Relaxed structures from a DFT study of acetic acid adsorbed on bare zinc-blende ZnS(110)

They can include metastable forms and reference structures, such as a clean host or a free molecule. Learned potentials proposed many of the starting structures, and made any amorphous part.

A slab (C2H4O2S30Zn30), relaxed in r2SCAN+rVV10 with the first 24 atoms held:
68
Lattice="11.3905 0 0 0 10.7391 0 0 0 29" pbc="T T F"
S 1.899 3.935 5
S 5.695 3.935 5.001
S 9.492 3.935 5
S 1.899 9.304 5
S 5.695 9.304 5.001
S 9.492 9.304 5
Zn 0 5.002 5.55
Zn 3.797 5.002 5.551
Zn 7.594 5.002 5.551
Zn 0 10.371 5.551
Zn 3.797 10.371 5.551
Zn 7.594 10.371 5.551
S 0 1.351 7.039
S 3.797 1.351 7.039
S 7.594 1.351 7.039
Zn 1.899 2.704 6.959
Zn 5.695 2.704 6.959
Zn 9.492 2.704 6.959
S 0 6.721 7.039
S 3.797 6.72 7.039
S 7.594 6.72 7.039
Zn 1.899 8.074 6.959
Zn 5.695 8.073 6.959
Zn 9.492 8.074 6.959
Zn 0.003 0.005 8.939
Zn 7.593 0.002 8.934
S 1.898 3.998 8.943
S 5.698 4.002 8.931
S 9.49 3.999 8.938
Zn 0 5.361 8.925
Zn 3.798 5.36 8.922
Zn 7.593 5.37 8.932
S 1.895 9.376 8.923
S 5.699 9.376 8.928
S 9.493 9.38 8.931
Zn 3.796 10.732 8.938
S 0.007 1.346 10.849
S 3.799 1.319 10.823
S 7.593 1.35 10.835
S 3.803 6.735 10.798
S 7.583 6.733 10.819
S 11.389 6.732 10.803
Zn 1.926 2.671 10.905
Zn 5.671 2.679 10.885
Zn 9.496 2.693 10.906
Zn 1.909 8.093 10.897
Zn 5.682 8.11 10.916
Zn 9.488 8.078 10.898
Zn 3.812 5.038 12.28
Zn 7.595 5.013 12.29
Zn 11.352 5.041 12.297
Zn 0.022 10.343 12.323
Zn 7.59 10.357 12.311
Zn 3.786 10.528 12.581
S 5.691 3.943 12.844
S 1.89 3.998 12.839
S 9.484 3.94 12.869
S 1.9 9.261 12.858
S 5.696 9.308 12.878
S 9.493 9.3 12.863
O 3.488 1.199 14.021
H 2.759 3.166 14.813
C 4.006 1.782 14.969
H 6.072 1.917 15.244
O 3.475 2.893 15.436
H 5.418 0.285 15.493
C 5.242 1.343 15.666
H 5.187 1.571 16.729

A slab (C2H4O2S30Zn30), relaxed in r2SCAN+rVV10 with the first 24 atoms held:
68
Lattice="11.3905 0 0 0 10.7391 0 0 0 29" pbc="T T F"
S 1.899 3.935 5
S 5.695 3.935 5.001
S 9.492 3.935 5
S 1.899 9.304 5
S 5.695 9.304 5.001
S 9.492 9.304 5
Zn 0 5.002 5.55
Zn 3.797 5.002 5.551
Zn 7.594 5.002 5.551
Zn 0 10.371 5.551
Zn 3.797 10.371 5.551
Zn 7.594 10.371 5.551
S 0 1.351 7.039
S 3.797 1.351 7.039
S 7.594 1.351 7.039
Zn 1.899 2.704 6.959
Zn 5.695 2.704 6.959
Zn 9.492 2.704 6.959
S 0 6.721 7.039
S 3.797 6.72 7.039
S 7.594 6.72 7.039
Zn 1.899 8.074 6.959
Zn 5.695 8.073 6.959
Zn 9.492 8.074 6.959
Zn 3.795 0.003 8.936
Zn 7.598 0.003 8.936
S 1.9 4.002 8.938
S 5.699 4 8.937
S 9.49 4 8.936
Zn 3.8 5.362 8.926
Zn 7.598 5.369 8.933
Zn 11.388 5.361 8.924
S 1.902 9.375 8.925
S 5.697 9.38 8.93
S 9.489 9.373 8.929
Zn 11.389 10.731 8.934
S 7.598 1.347 10.838
S 11.387 1.324 10.811
S 3.793 1.35 10.842
S 3.8 6.738 10.802
S 7.606 6.729 10.821
S 11.388 6.728 10.808
Zn 1.871 2.672 10.892
Zn 5.699 2.695 10.906
Zn 9.514 2.685 10.904
Zn 1.885 8.09 10.898
Zn 5.707 8.079 10.897
Zn 9.507 8.105 10.916
Zn 3.843 5.041 12.287
Zn 7.602 5.01 12.297
Zn 11.353 5.025 12.292
Zn 3.793 10.345 12.307
Zn 7.608 10.361 12.324
Zn 11.386 10.54 12.564
S 1.908 4.004 12.822
S 5.704 3.94 12.867
S 9.49 3.931 12.869
S 1.9 9.284 12.853
S 5.7 9.299 12.863
S 9.498 9.298 12.878
O 0.228 1.232 14.002
H 1.639 2.861 14.679
C 0.801 1.231 15.09
O 1.565 2.238 15.451
H 1.444 10.095 15.756
H 11.125 10.4 16.033
C 0.723 0.116 16.07
H 0.973 0.447 17.074

A slab (C2H4O2S30Zn30), relaxed in r2SCAN+rVV10 with the first 24 atoms held:
68
Lattice="11.3905 0 0 0 10.7391 0 0 0 29" pbc="T T F"
S 1.899 3.935 5
S 5.695 3.935 5.001
S 9.492 3.935 5
S 1.899 9.304 5
S 5.695 9.304 5.001
S 9.492 9.304 5
Zn 0 5.002 5.55
Zn 3.797 5.002 5.551
Zn 7.594 5.002 5.551
Zn 0 10.371 5.551
Zn 3.797 10.371 5.551
Zn 7.594 10.371 5.551
S 0 1.351 7.039
S 3.797 1.351 7.039
S 7.594 1.351 7.039
Zn 1.899 2.704 6.959
Zn 5.695 2.704 6.959
Zn 9.492 2.704 6.959
S 0 6.721 7.039
S 3.797 6.72 7.039
S 7.594 6.72 7.039
Zn 1.899 8.074 6.959
Zn 5.695 8.073 6.959
Zn 9.492 8.074 6.959
Zn 7.596 0 8.932
S 1.901 4.005 8.925
S 5.696 4.011 8.931
S 9.489 4.003 8.929
Zn 3.795 5.372 8.937
Zn 7.597 5.372 8.936
Zn 11.388 5.361 8.933
S 1.9 9.371 8.939
S 5.698 9.37 8.937
S 9.49 9.37 8.936
Zn 3.799 10.732 8.926
Zn 11.387 10.731 8.925
S 3.799 1.368 10.803
S 7.604 1.359 10.821
S 11.387 1.359 10.809
S 3.793 6.719 10.843
S 7.597 6.717 10.838
S 11.386 6.694 10.81
Zn 1.885 2.721 10.899
Zn 5.706 2.709 10.897
Zn 9.506 2.735 10.916
Zn 1.87 8.041 10.893
Zn 5.698 8.064 10.905
Zn 9.513 8.054 10.904
Zn 3.791 4.975 12.308
Zn 7.607 4.992 12.324
Zn 3.842 10.409 12.288
Zn 7.602 10.379 12.297
Zn 11.353 10.395 12.292
Zn 11.383 5.17 12.56
S 1.908 9.373 12.823
S 1.898 3.915 12.855
S 5.699 3.93 12.864
S 9.497 3.929 12.878
S 5.703 9.31 12.867
S 9.49 9.301 12.869
O 0.226 6.606 13.996
H 1.632 8.233 14.687
C 0.791 6.602 15.088
O 1.551 7.609 15.457
H 1.492 4.767 15.809
H 11.141 4.979 15.969
C 0.708 5.485 16.066
H 0.876 5.835 17.081

A slab (C2H4O2S30Zn30), relaxed in r2SCAN+rVV10 with the first 24 atoms held:
68
Lattice="11.3905 0 0 0 10.7391 0 0 0 29" pbc="T T F"
S 1.899 3.935 5
S 5.695 3.935 5.001
S 9.492 3.935 5
S 1.899 9.304 5
S 5.695 9.304 5.001
S 9.492 9.304 5
Zn 0 5.002 5.55
Zn 3.797 5.002 5.551
Zn 7.594 5.002 5.551
Zn 0 10.371 5.551
Zn 3.797 10.371 5.551
Zn 7.594 10.371 5.551
S 0 1.351 7.039
S 3.797 1.351 7.039
S 7.594 1.351 7.039
Zn 1.899 2.704 6.959
Zn 5.695 2.704 6.959
Zn 9.492 2.704 6.959
S 0 6.721 7.039
S 3.797 6.72 7.039
S 7.594 6.72 7.039
Zn 1.899 8.074 6.959
Zn 5.695 8.073 6.959
Zn 9.492 8.074 6.959
S 1.9 4.004 8.927
S 5.694 4.007 8.932
S 9.491 4.007 8.93
Zn 0.004 5.366 8.941
Zn 3.793 5.372 8.937
Zn 7.592 5.369 8.93
S 1.9 9.37 8.936
S 5.694 9.372 8.934
S 9.49 9.374 8.933
Zn 0.002 10.732 8.927
Zn 3.794 10.735 8.929
Zn 7.592 10.736 8.93
S 0 1.351 10.819
S 3.789 1.358 10.813
S 7.596 1.357 10.821
S 0.003 6.704 10.82
S 3.791 6.716 10.839
S 7.593 6.729 10.822
Zn 1.885 2.725 10.906
Zn 5.688 2.701 10.898
Zn 9.505 2.703 10.885
Zn 1.881 8.062 10.911
Zn 5.686 8.069 10.904
Zn 9.516 8.057 10.893
Zn 3.778 4.987 12.322
Zn 7.571 4.994 12.28
Zn 0.005 10.371 12.297
Zn 3.796 10.385 12.297
Zn 7.586 10.373 12.294
Zn 0.034 5.188 12.565
S 9.487 3.948 12.84
S 1.895 3.91 12.865
S 5.69 3.928 12.862
S 1.903 9.317 12.866
S 5.691 9.312 12.861
S 9.489 9.31 12.853
O 0.064 6.502 14.137
H 9.527 5.287 14.629
C 10.646 6.764 15.024
O 9.569 6.04 15.264
H 0.223 8.558 15.585
C 10.822 7.912 15.951
H 9.884 8.458 16.043
H 11.082 7.527 16.939

A slab (C2H4O2S30Zn30), relaxed in r2SCAN+rVV10 with the first 24 atoms held:
68
Lattice="11.3905 0 0 0 10.7391 0 0 0 29" pbc="T T F"
S 1.899 3.935 5
S 5.695 3.935 5.001
S 9.492 3.935 5
S 1.899 9.304 5
S 5.695 9.304 5.001
S 9.492 9.304 5
Zn 0 5.002 5.55
Zn 3.797 5.002 5.551
Zn 7.594 5.002 5.551
Zn 0 10.371 5.551
Zn 3.797 10.371 5.551
Zn 7.594 10.371 5.551
S 0 1.351 7.039
S 3.797 1.351 7.039
S 7.594 1.351 7.039
Zn 1.899 2.704 6.959
Zn 5.695 2.704 6.959
Zn 9.492 2.704 6.959
S 0 6.721 7.039
S 3.797 6.72 7.039
S 7.594 6.72 7.039
Zn 1.899 8.074 6.959
Zn 5.695 8.073 6.959
Zn 9.492 8.074 6.959
Zn 3.796 0 8.93
Zn 11.387 0.002 8.937
S 1.897 4.003 8.934
S 5.694 4.004 8.932
S 9.494 4 8.936
Zn 3.796 5.367 8.931
Zn 7.596 5.363 8.927
Zn 11.388 5.366 8.928
S 1.898 9.377 8.932
S 5.694 9.376 8.93
S 9.494 9.373 8.927
Zn 7.598 10.735 8.941
S 7.598 1.335 10.819
S 11.386 1.346 10.839
S 3.797 1.359 10.822
S 3.8 6.728 10.822
S 7.594 6.72 10.819
S 11.384 6.728 10.813
Zn 1.89 2.7 10.904
Zn 5.72 2.688 10.893
Zn 9.476 2.693 10.911
Zn 1.893 8.071 10.898
Zn 5.71 8.074 10.887
Zn 9.48 8.095 10.905
Zn 0 5.016 12.296
Zn 3.791 5.004 12.294
Zn 7.601 5.002 12.297
Zn 3.776 10.364 12.282
Zn 11.373 10.356 12.322
Zn 7.63 10.557 12.564
S 5.691 9.32 12.842
S 1.896 3.942 12.861
S 5.694 3.941 12.853
S 9.498 3.948 12.866
S 1.895 9.298 12.862
S 9.491 9.279 12.864
O 7.665 1.134 14.134
H 5.741 10.659 14.638
C 6.863 1.395 15.028
O 5.788 0.671 15.275
H 7.86 3.169 15.604
C 7.042 2.546 15.952
H 6.115 3.116 16.006
H 7.258 2.165 16.953
